{"compound": "Sc₃ZrTi₂Co₆", "space_group": "Cmmm", "method": "r2SCAN+rVV10", "remark": "doubtful: it includes the strain energy of another functional's geometry", "energy of mixing from ScTiCo2 and ScZrCo2 in the P4/mmm structure [meV/atom]": 10.71}